DFT results

Within DFT-HSE06, the germanium-vacancy pair (Ge(Si)–V(O)) in low quartz (SiO2) (total magnetization (μB): 0 for q = 0, 1 for q = -1) (remark: the same atoms are lower as another defect) is found to have a total mass-weighted distortion ΔQ (0/-1) of 5.90 amu^½ Å and a maximum ionic displacement between the 0 and -1 charge states of 0.51 Å.
Within rev-vdW-DF2, niobium cluster (n = 4) on a bare alpha-phase Al2O3(0001) substrate (most favorable adsorption geometry found, cluster unreacted with the surface) (remark: the same calculation in r2SCAN+rVV10 missed its lab check; the flat form isn't level) is found to have a cluster binding energy per atom vs. separated adatoms on the surface (positive = bound) of 1.78 eV, a dissociation energy for loss of one atom as an isolated adatom of 2.41 eV, an E/atom above the bulk metal of 2.11 eV and a fragmentation energy into adsorbed clusters of 2 and 2 atoms of 3.61 eV.
Within RPBE//rev-vdW-DF2, the reaction Ru(CH2CHCHCH2)(PhEt)* → Ru(CH2CHCHCH)(PhEt)* + H* on Ru(0001) precovered with 7.5 H per nm² (1.59 nm² cell, PhEt: ethylbenzene) (remark: a bond is so stretched that an adsorbate may be little more than its pieces; the barrier may be far too high, as the path may not begin at the reactant's lowest pose) is found to have an activation energy from the adsorbed reactant of 0.87 eV.
A surface F atom (bonded to Hf, and to Ta of the adsorbate; 0.1 Å above the adsorbate-free surface's top heavy atom) beside intact adsorbed TaCl5 on fluorinated m-HfO2(-111) at a coverage of 18.3 F atoms nm⁻² (surface concentration Γ = 0.76 nm⁻²) was studied in r2SCAN on r2SCAN+rVV10 geometries (remark: the surface is metastable, as it has a lower form; partly dissociated, with a bond stretched by over 18%; a bond of the surface opens), where its initial-state Bader charge of F (no core hole) equals -0.74 e and its atoms-in-molecules (AIM) charge on F with the core vacancy present and its charge counted equals -0.02 e.
Within RPBE//r2SCAN+rVV10, the etch step (*N)2(*NH)Ge(NH2) + HCl(g) → (*N)2(*NH)GeCl + NH3(g) (HCl replacing NH2; Ge in place of the reacting Si atom) on NH2/NH-terminated β-Si3N4(0001) (6.0 NH2/nm², 6.0 NH/nm²) (cell area 1.50 nm²) (remark: r2SCAN+rVV10 missed its lab check on barriers; a higher saddle may lie on the way; the saddle covers only a later part of the step) is found to have a relative TS energy (separated reactants = 0) of 0.72 eV.
Within r2SCAN on PBEsol geometries, Rh_Mo at a ⟨100⟩-type edge dislocation in cubic Mo (#229) (b = ⟨100⟩, ξ ∥ ⟨011⟩, (011) glide plane, defect repeated periodically every 8.9 Å along the line) (remark: this method missed its lab check in other metals) is found to have a defect–dislocation interaction energy, with attraction counted as positive of 1.49 eV.
the aqueous cleavage of the Si-O bond of Si(OSiH3)3-OSiH3 (a cluster model of SiO2) by HF with H3PO4 (3 further explicit waters, etchant at 1 mol/L, its parts already together, associative path) was studied in ωB97M-V/SMD//B3LYP-D4 (remark: this method missed its lab check), where its gas-phase electronic contribution to ΔG‡ at 25 °C equals -53.7 kJ mol⁻¹, its continuum solvation component of the Gibbs free energy barrier at 25 °C equals 39.9 kJ mol⁻¹, its zero-point correction to the Gibbs free energy barrier at 25 °C equals 11.7 kJ mol⁻¹, its thermal enthalpy correction to ΔG‡ (excluding ZPE) at 25 °C equals -6.4 kJ mol⁻¹ and its entropic contribution (−TΔS‡) to the Gibbs free energy of activation at 25 °C equals 78.8 kJ mol⁻¹.
the reaction Si3H8* → SiH3SiHSiH3* + H* on Si-terminated C54-TiSi2(111) precovered with 3.9 (Cp) per nm² (supercell area of 1.82 nm²) was studied in harmonic transition-state theory on optB88-vdW//rev-vdW-DF2 (remark: the same calculation in rev-vdW-DF2 missed its lab check on clean surfaces' barriers; it may split as it lands; the layer has a lower arrangement that the search missed; the surface itself rearranges; the layer rearranges into a higher form than its reference, and a lower one may exist; the barrier may be too low, as DFT didn't follow the whole path), where its log10(k_f/s⁻¹) at 200 °C equals -10.5, its log10(k_f/s⁻¹) at 300 °C equals -6.7 and its log10(k_f/s⁻¹) at 400 °C equals -4.0.